First-principles data

## Rh2ZnIn (space group P4/mmm)
r2SCAN meta-GGA results
absorption cross section per unit volume of a small sphere in water from 400 to 700 nm: 18 μm²/μm³
absorption cross section per unit volume of a small sphere in water from 700 to 1350 nm: 6.9 μm²/μm³

## MgAg$_{2}$Au intermetallic (space group F$\bar{4}$3m, No. 216)
r2SCAN meta-GGA results
absorption cross section per unit volume of a small sphere in water from 400 to 700 nm: 24 μm²/μm³
absorption cross section per unit volume of a small sphere in water from 700 to 1350 nm: 0.76 μm²/μm³

## lanthanum vanadium germanide LaV$_{2}$Ge$_{2}$ (space group I4/mmm, No. 139)
r2SCAN meta-GGA results
absorption cross section per unit volume of a small sphere in water from 400 to 700 nm: 14 μm²/μm³
absorption cross section per unit volume of a small sphere in water from 700 to 1350 nm: 4.8 μm²/μm³

## Y$_{2}$RhAuAl$_{4}$ intermetallic (space group Amm2, No. 38)
r2SCAN meta-GGA results
absorption cross section per unit volume of a small sphere in water from 400 to 700 nm: 17 μm²/μm³
absorption cross section per unit volume of a small sphere in water from 700 to 1350 nm: 5.2 μm²/μm³

## Zr$_{3}$TiCu$_{2}$ intermetallic (space group P4mm, No. 99)
r2SCAN meta-GGA results
absorption cross section per unit volume of a small sphere in water from 400 to 700 nm: 14 μm²/μm³
absorption cross section per unit volume of a small sphere in water from 700 to 1350 nm: 4.2 μm²/μm³

## scandium copper silicide Sc$_{2}$Cu$_{3}$Si (space group P6$_{3}$/mmc, No. 194)
r2SCAN meta-GGA results
absorption cross section per unit volume of a small sphere in water from 400 to 700 nm: 17 μm²/μm³
absorption cross section per unit volume of a small sphere in water from 700 to 1350 nm: 6.2 μm²/μm³

## VZnAl$_{2}$ intermetallic (space group P4/mmm, No. 123)
r2SCAN meta-GGA results
absorption cross section per unit volume of a small sphere in water from 400 to 700 nm: 12 μm²/μm³
absorption cross section per unit volume of a small sphere in water from 700 to 1350 nm: 5.2 μm²/μm³

## Hf3Ni (space group Cmcm)
r2SCAN meta-GGA results
absorption cross section per unit volume of a small sphere in water from 400 to 700 nm: 14 μm²/μm³
absorption cross section per unit volume of a small sphere in water from 700 to 1350 nm: 4.3 μm²/μm³

## lanthanum zirconium antimonide LaZrSb$_{2}$ (space group R$\bar{3}$m, No. 166)
r²SCAN+rVV10 results
absorption cross section per unit volume of a small sphere in water from 400 to 700 nm: 13 μm²/μm³
absorption cross section per unit volume of a small sphere in water from 700 to 1350 nm: 7.7 μm²/μm³

## Ca$_{2}$Pd$_{3}$Sn$_{4}$ intermetallic (space group Cmce, No. 64)
r2SCAN meta-GGA results
absorption cross section per unit volume of a small sphere in water from 400 to 700 nm: 25 μm²/μm³
absorption cross section per unit volume of a small sphere in water from 700 to 1350 nm: 4.9 μm²/μm³

## Ca$_{2}$MgPt$_{2}$ intermetallic (space group C2/c, No. 15)
r2SCAN meta-GGA results
absorption cross section per unit volume of a small sphere in water from 400 to 700 nm: 25 μm²/μm³
absorption cross section per unit volume of a small sphere in water from 700 to 1350 nm: 7.1 μm²/μm³

## palladium tin arsenide Pd$_{12}$Sn$_{3}$As (space group P4/mmm, No. 123)
r2SCAN meta-GGA results
absorption cross section per unit volume of a small sphere in water from 400 to 700 nm: 12 μm²/μm³
absorption cross section per unit volume of a small sphere in water from 700 to 1350 nm: 2.7 μm²/μm³

## Y$_{3}$Sc$_{4}$Ir$_{4}$ intermetallic (space group Immm, No. 71)
r2SCAN meta-GGA results
absorption cross section per unit volume of a small sphere in water from 400 to 700 nm: 14 μm²/μm³
absorption cross section per unit volume of a small sphere in water from 700 to 1350 nm: 5.3 μm²/μm³

## Hf$_{2}$Zr intermetallic (space group I4/mmm, No. 139)
r2SCAN meta-GGA results
absorption cross section per unit volume of a small sphere in water from 400 to 700 nm: 18 μm²/μm³
absorption cross section per unit volume of a small sphere in water from 700 to 1350 nm: 5.2 μm²/μm³

## MgNi2-type Zn$_{2}$Ta
r2SCAN meta-GGA results
absorption cross section per unit volume of a small sphere in water from 400 to 700 nm: 16 μm²/μm³
absorption cross section per unit volume of a small sphere in water from 700 to 1350 nm: 4.3 μm²/μm³

## Hf$_{3}$NiGa$_{2}$Al$_{3}$ intermetallic (space group P$\bar{6}$2m, No. 189)
r2SCAN meta-GGA results
absorption cross section per unit volume of a small sphere in water from 400 to 700 nm: 11 μm²/μm³
absorption cross section per unit volume of a small sphere in water from 700 to 1350 nm: 4.6 μm²/μm³

## VFeNiPt intermetallic (space group I$\bar{4}$m2, No. 119)
r2SCAN meta-GGA results
absorption cross section per unit volume of a small sphere in water from 400 to 700 nm: 9.0 μm²/μm³
absorption cross section per unit volume of a small sphere in water from 700 to 1350 nm: 3.2 μm²/μm³

## Ca$_{2}$InSn intermetallic (space group P4/mmm, No. 123)
r2SCAN meta-GGA results
absorption cross section per unit volume of a small sphere in water from 400 to 700 nm: 24 μm²/μm³
absorption cross section per unit volume of a small sphere in water from 700 to 1350 nm: 5.1 μm²/μm³

## BaPt2Ge (space group Pnma)
r2SCAN meta-GGA results
absorption cross section per unit volume of a small sphere in water from 400 to 700 nm: 18 μm²/μm³
absorption cross section per unit volume of a small sphere in water from 700 to 1350 nm: 4.6 μm²/μm³

## La$_{2}$Zn$_{5}$Al$_{3}$ intermetallic (space group P$\bar{4}$m2, No. 115)
r2SCAN meta-GGA results
absorption cross section per unit volume of a small sphere in water from 400 to 700 nm: 14 μm²/μm³
absorption cross section per unit volume of a small sphere in water from 700 to 1350 nm: 4.8 μm²/μm³

## Sr$_{2}$RhAg intermetallic (space group Amm2, No. 38)
r2SCAN meta-GGA results
absorption cross section per unit volume of a small sphere in water from 400 to 700 nm: 23 μm²/μm³
absorption cross section per unit volume of a small sphere in water from 700 to 1350 nm: 6.5 μm²/μm³

## Mg14AlBi (space group Amm2)
r2SCAN meta-GGA results
absorption cross section per unit volume of a small sphere in water from 400 to 700 nm: 6.0 μm²/μm³
absorption cross section per unit volume of a small sphere in water from 700 to 1350 nm: 1.3 μm²/μm³

## Pt7CuBi2Sb2 (space group I4/mmm)
r2SCAN meta-GGA results
absorption cross section per unit volume of a small sphere in water from 400 to 700 nm: 16 μm²/μm³
absorption cross section per unit volume of a small sphere in water from 700 to 1350 nm: 3.8 μm²/μm³

## strontium gallium germanide Sr$_{3}$Ga$_{2}$Ge$_{3}$ (space group Cmcm, No. 63)
r2SCAN meta-GGA results
absorption cross section per unit volume of a small sphere in water from 400 to 700 nm: 10 μm²/μm³
absorption cross section per unit volume of a small sphere in water from 700 to 1350 nm: 5.0 μm²/μm³